Calculations on YScSe₂ in R3̄m with linear response in LDA yield a highest Stoner factor of 0.44.
Calculations on Ho₂Ni₃B₆ in Cmmm with linear response in LDA yield a highest Stoner factor of 0.62.
Calculations on CsCl-type ScCo with linear response in LDA yield a highest Stoner factor of 0.88.